{"compound": "InIrO₄", "space_group": "P2₁/c, No. 14", "method": "r2SCAN", "absolute value of eQV_zz/h at the iridium nucleus [MHz]": 610, "Ir NQR frequency ν_NQR (highest line) [MHz]": 333}
{"compound": "TaNiTe5", "space_group": "Cmcm", "method": "r2SCAN + SOC", "remark": "The undoped crystal's own electrons and holes change the coefficient by 10 μV/K or more up to 10²¹ per cm³ at 300 K, up to 10²¹ at 600 K and up to 10²¹ at 900 K, and the second set's often at heavier doping and lower temperature too. Those values, of which some even have their sign reversed, hang on the overlap, and on giving electrons and holes the same relaxation time. r2SCAN can close a real gap. HSE06 gives these bands no gap", "undoped a-axis Seebeck coefficient at 300 K [uV/K]": 1}
{"compound": "K2Cr2SnS6", "space_group": "C2/m", "method": "r2SCAN + SOC", "μ_orb of Cr (spins ∥ [1 0 0.08]) [μB]": -0.017, "μ_orb of Cr (spins ∥ [0.21 0 1]) [μB]": -0.017}
{"compound": "O₈PtRbS₂", "space_group": "P1̄, No. 2", "method": "r2SCAN", "S a-axis RMS displacement at 298 K [angstrom]": 0.105, "rms displacement of S along the b axis at 298 K [angstrom]": 0.117, "√⟨u_c²⟩ of S at 298 K [angstrom]": 0.103, "O a-axis RMS displacement at 298 K [angstrom]": 0.129, "rms displacement of O along the b axis at 298 K [angstrom]": 0.138, "√⟨u_c²⟩ of O at 298 K [angstrom]": 0.131}
{"compound": "Rb2AuGaH6", "space_group": "Cm", "system": "197Au Mössbauer spectrum", "method": "r2SCAN", "ΔEQ(Au) [mm/s]": -10.69, "principal component of the electric field gradient at the gold site [×10²¹ V/m²]": -101, "Au quadrupolar asymmetry parameter ηQ": 0.02}
{"compound": "NiAuSn", "space_group": "Pnma", "method": "r2SCAN", "principal component of the electric field gradient at the gold site [×10²¹ V/m²]": -25.1, "Au quadrupolar asymmetry parameter ηQ": 0.76}
{"compound": "La8IrPt2C", "space_group": "P2/m", "method": "r2SCAN", "principal component of the electric field gradient at the iridium site [×10²¹ V/m²]": 6.69, "Ir quadrupolar asymmetry parameter ηQ": 0.88, "absolute value of eQV_zz/h at the iridium nucleus [MHz]": 132, "Ir NQR frequency ν_NQR (highest line) [MHz]": 74.0, "principal component of the electric field gradient at the platinum site [×10²¹ V/m²]": -25.5, "Pt quadrupolar asymmetry parameter ηQ": 0.47}
{"compound": "CoF3", "space_group": "P3121", "method": "r2SCAN+U", "electron occupation of the 3d subshell per cobalt atom": 6.6, "centroid of the occupied Co 3d PDOS (E_VBM = 0) [eV]": -4.19, "electron occupation of the 2p subshell per fluorine atom": 5.7, "centroid of the occupied F 2p PDOS (E_VBM = 0) [eV]": -2.09}
{"compound": "B₄FeW₃", "space_group": "Pmm2, No. 25", "method": "r2SCAN + SOC", "magnetic anisotropy constant K [MJ/m³]": 0.55, "magnetocrystalline anisotropy energy [meV per magnetic atom]": 0.27}
{"compound": "1T-platinum(IV) sulfide", "system": "sulfur-site chlorine", "method": "DD-RSH-CAM", "remark": "further charges may be stable", "transition level ε(0/+) measured from the VBM [eV]": 0.59, "transition level ε(0/+) measured down from the CBM [eV]": 0.49}
{"compound": "TiVBr6", "space_group": "P-31m", "method": "r2SCAN+U+rVV10 shifted to the HSE06 gap", "direct optical absorption coefficient α at λ = 589 nm [per μm]": 5.3}
{"compound": "La2Y3Ir2", "space_group": "C2/m", "method": "r2SCAN", "absolute value of eQV_zz/h at the iridium nucleus [MHz]": 467, "Ir NQR frequency ν_NQR (highest line) [MHz]": 257}